Cd₄OTe₃ in I4̄2m / DFT-HSE06 / calculated minimum direct energy gap 0.75 eV / bandgap calculated with spin–orbit coupling (SOC) 0.60 eV
CrVO4-type VPO₄ in Cmcm, (010) surface plane / DFT-r2SCAN / E_surf 0.93 J m-2
Ga₉Sb₇Se₉ in P3 / r2SCAN+D4 / mean atomic volume 29.7 Å^3/atom
Zn₂AsBr in I4̄2d / r2SCAN+rVV10 / magnetic moment per atom 0.00 μB/atom
Li2MnC in P6/mmm / DFT-r2SCAN / modulus of rigidity 51 GPa / Young's modulus 119 GPa
Pt₉UEr₂ in P4/mmm / DFT-r2SCAN / ΔH_f -1.08 eV atom⁻¹
La₂SrO₄ in P3m1 / r2SCAN+rVV10 / magnetic moment per atom 0.00 μB/atom
tau1-Al₃Fe₃Si₂, (101̄) surface plane / DFT-r2SCAN / E_surf 1.76 J m-2
Ca2Hg5Cd5O10(OH)2Cl2 in P21/m / HSE06+D3 / calculated E_g 2.85 eV
Al₁₀GaCu₃O₁₈ in C2/m / DFT-r2SCAN / mass per unit volume 4.34 g/cc / energy above the convex hull of competing phases 52 meV/atom / E_coh 5.95 eV atom⁻¹
Ba₄Ti₂O₉ in Pmma / r2SCAN+rVV10 / elongation of the crystal's equilibrium form 1.04 / flatness of the Wulff polyhedron 1.71 / proportion of the equilibrium particle surface occupied by the dominant facet type 49 % / Wulff-shape surface energy Σγ_hkl A_hkl/ΣA_hkl 0.83 J m-2 / formation energy of a 5 nm nanoparticle -3.036 eV atom⁻¹
GaMoGe in Pnma / DFT-r2SCAN / magnetic moment per atom 0.30 μB/atom